Calculated properties

We ran r2SCAN ΔSCF on r2SCAN+rVV10 geometries on an N atom (in C6H18HfN3; bonded to 2 C and Hf; one of 3 alike) of the adsorbed product of the step N-H* + Hf(NMe2)4 → N-Hf(NMe2)3* + HNMe2 on β-Si3N4(10-10) with 4.5 NH2 and 4.5 NH per nm² (coverage 0.76 per nm²) (remark: not checked against measurements; the product may have lower forms) and found that its N 1s binding energy shift relative to N bonded to 2 C and one Hf in gas-phase TDMAH is -1.41 eV, its initial-state N 1s binding energy shift (vs. N bound to 2 C and Hf in gaseous TDMAH) is -0.53 eV and its N 1s binding-energy shift due to final-state effects, relative to nitrogen bonded to 2 C and Hf in gaseous tetrakis(dimethylamido)hafnium is -0.88 eV.

We ran HSE06 ΔSCF on r2SCAN geometries on a nearest-neighbor As_{Si}–N_{Si} pair in c-Si (charge 0, atom: N with 3 Si at 1.83 Å, part of the defect) (remark: such values missed their lab check; one k-point can split like atoms by about 0.3 eV) and found that its N 1s core-level shift with respect to N_Si in the -1 charge state is 0.44 eV.

When an N atom (bonded to 2 C and Si, and to Al of the surface; one of 2 alike) of intact adsorbed SiH(NMe2)3 on clean AlN(10-10) slab (coverage 1.08 × 10¹⁴ cm⁻²) is calculated with r2SCAN ΔSCF on r2SCAN+rVV10 geometries (remark: not checked against measurements; at best metastable, as a reacted form is lower), the N 1s core-level shift relative to N bonded to 2 C and Si in gas-phase SiH(NMe2)3 is 1.70 eV, the N 1s XPS binding energy shift due to initial-state effects, relative to N attached to 2 C and Si in 3DMAS vapor is 3.10 eV and the final-state (screening) part of the N 1s shift (relative to N bonded to 2 C and Si in gaseous SiH(NMe2)3) is -1.40 eV.

We ran HSE06 ΔSCF on r2SCAN+rVV10 geometries on an N atom (bonded to N and C, and to Hf of the surface) of intact adsorbed benzotriazole on amorphous HfO2 with 6.7 OH per nm² (coverage 0.84 per nm²) (remark: not checked against measurements; one small patch, and a learned potential made the glass) and found that its core-level N 1s binding-energy shift (relative to N bonded to N and C in gaseous benzotriazole) is -0.55 eV.

When an N atom (bonded to 2 Si and 2 Ti of the surface) of adsorbed atomic N on bare, unpassivated (001) surface of the C54 polymorph of TiSi₂ (coverage 0.64 × 10¹⁴ cm⁻²) is calculated with RPBE ΔSCF on r2SCAN+rVV10 geometries (remark: not checked against measurements; the thin slab distorts; the surface is metastable, as it has a lower form), the XPS chemical shift of N 1s vs. N bonded to 3 H in NH₃(g) (adsorbate-free surface work function added) is -5.11 eV.

When an N atom (bonded to 2 C and Ti) of intact adsorbed Ti(NMe2)4 on Mo(110) (clean surface) (coverage 0.89 × 10¹⁴ cm⁻²) is calculated with r2SCAN ΔSCF on r2SCAN+rVV10 geometries (remark: not checked against measurements; the hole is probably overscreened in this small cell; a charge-transfer final state, so the main line may lie higher), the ΔE_B(N 1s) vs. gas-phase Ti[N(CH3)2]4 (N bonded to 2 C and Ti) after adding Φ of the adsorbate-free surface to the Fermi-referenced E_B is -0.18 eV and the final-state (screening) part of the N 1s shift (relative to N bonded to 2 C and Ti in gaseous Ti(NMe2)4, after adding the adsorbate-free surface's work function) is -1.77 eV.

We ran r2SCAN ΔSCF on r2SCAN+rVV10 geometries on an N atom (bonded to 2 H and C, and to Cu of the surface) of intact adsorbed BuNH2 on Cu(111) (clean surface) (coverage 1.14 × 10¹⁴ cm⁻²) (remark: not checked against measurements) and found that its core-level N 1s binding-energy shift (relative to N bonded to 2 H and C in gaseous BuNH2, after adding the adsorbate-free surface's work function) is -0.13 eV, its initial-state part of the N 1s shift (relative to N bonded to 2 H and C in gaseous BuNH2, after adding the adsorbate-free surface's work function) is 2.78 eV and its final-state (screening) part of the N 1s shift (relative to N bonded to 2 H and C in gaseous BuNH2, after adding the adsorbate-free surface's work function) is -2.91 eV.

When an N atom (in a molecule with no bond to the surface; bonded to 2 C and Sn) of intact adsorbed Sn(NMe2)4 on α-cristobalite SiO₂(101) slab with single (Q3) silanols at a coverage of 4.9 nm⁻² (coverage 0.61 × 10¹⁴ cm⁻²) is calculated with HSE06 ΔSCF on r2SCAN+rVV10 geometries (remark: not checked against measurements), the N 1s core-level shift (CLS) referenced to N with 2 C and one Sn as bonded neighbors in the isolated Sn(NMe2)4 molecule is 0.90 eV.

When a nearest-neighbor N_{O}–Si_{Ga} pair in InGaZnO₄ (P2/m) (Ga and Zn ordered in rows, charge +2, on the O site with 2 Ga at 1.90 Å and 2 Zn at 1.99 to 2.34 Å, atom: N with 1 O at 1.59 Å, 1 Si at 1.74 Å, 1 Ga at 2.01 Å and 1 Zn at 2.06 Å, part of the defect) is calculated with PBEsol ΔSCF on r2SCAN geometries (remark: such values missed their lab check; less sure, as charge may have moved towards the hole), the N 1s core-level shift with respect to N_O in the -1 charge state is 3.71 eV.

We ran HSE06 ΔSCF on an N atom (bonded to 3 Si at 1.67 to 1.84 Å; 1.8 Å from the defect's centre; 1.8 Å into the amorphous Si3N4 from the interface) at a Si dangling bond (backed by two N and one O) (charge 0; spin moment 1 μB; 0.7 Å into the amorphous Si3N4 from the interface) in a stack of SiO₂/Si₃N₄ stack (remark: atoms' shifts narrowly missed their lab check; one small model of the interface; the mean of any spin-split line) and found that its N 1s binding energy shift relative to the average inside the defect-free amorphous Si₃N₄ is 0.12 eV.

We ran HSE06 ΔSCF on r2SCAN geometries on N on Se's site next to N on Se's site in 2H-WSe2 (P63/mmc) (2H polytype, at the measured lattice, charge 0, atom: N with 3 W at 2.00 to 2.02 Å, part of the defect) (remark: such values missed their lab check) and found that its N 1s core-level shift with respect to N_Se in the -1 charge state is 0.68 eV.

We ran r2SCAN ΔSCF on r2SCAN+rVV10 geometries on an N atom (bonded to H and 2 Si; donating an H bond to O) of intact adsorbed SiMe3(NHSiMe3) on O-covered Ir(111) (0.25 ML, fcc sites, 2×2) (coverage 0.98 × 10¹⁴ cm⁻²) (remark: not checked against measurements) and found that its core-level N 1s binding-energy shift (relative to N bonded to H and 2 Si in gaseous SiMe3(NHSiMe3), after adding the adsorbate-free surface's work function) is -0.57 eV, its initial-state part of the N 1s shift (relative to N bonded to H and 2 Si in gaseous SiMe3(NHSiMe3), after adding the adsorbate-free surface's work function) is 0.91 eV and its final-state (screening) part of the N 1s shift (relative to N bonded to H and 2 Si in gaseous SiMe3(NHSiMe3), after adding the adsorbate-free surface's work function) is -1.48 eV.